{"formula": "Al2 Cu1 Ir1", "sg": "No. 67", "xc": "WC", "DOS near EF (about ±0.2 eV) [states/eV per atom]": 0.082}
{"formula": "Pd1 S6 Ta2", "sg": "No. 12", "case": "(001) plane strained biaxially by -1.5%", "xc": "rVV10", "DOS near EF (about ±0.2 eV) [states/eV per atom]": 0.152, "strain-induced change in total energy [meV per atom]": 3.472, "mean in-plane normal stress in the tension-positive convention [GPa]": -1.880}
{"formula": "Al1 As1 In1 Sb1", "sg": "No. 123", "xc": "GGA-PBEsol", "DOS near EF (about ±0.2 eV) [states/eV per atom]": 0.538, "mean carrier speed at the Fermi energy [10⁵ m/s]": 7.405}
{"formula": "Au1 P2 Zr1", "sg": "No. 129", "xc": "GGA-PBEsol", "DOS near EF (about ±0.2 eV) [states/eV per atom]": 0.383}
{"formula": "Pt3Tl2SeS", "sg": "R3m", "xc": "BLYP", "DOS near EF (about ±0.2 eV) [states/eV per atom]": 0.663}
{"formula": "FeAg2CuO4", "sg": "P2/m", "case": "+6.75% shear strain between [010] and [001]", "xc": "GGA-PBEsol", "DOS near EF (about ±0.2 eV) [states/eV per atom]": 0.491, "degree of spin polarisation around EF [%]": -52.30, "largest atomic spin magnetic moment [μ_B]": 1.475, "strain-induced change in total energy [meV per atom]": 3.664, "shear stress component [GPa]": 1.487}
{"formula": "Pd2Ni3In2", "sg": "C2/m", "case": "+4.5% shear strain between [100] and [010]", "xc": "r²SCAN+SOC", "DOS near EF (about ±0.2 eV) [states/eV per atom]": 0.675}
{"formula": "Se1 Si1 Ta2 Te1", "sg": "No. 156", "case": "uniaxial strain ∥ [11̄00]: +2%, transverse dimensions constant", "xc": "r²SCAN+D3(BJ)", "DOS near EF (about ±0.2 eV) [states/eV per atom]": 0.267, "strain-induced change in total energy [meV per atom]": 3.955, "axial stress under uniaxial loading (tensile positive) [GPa]": 2.930}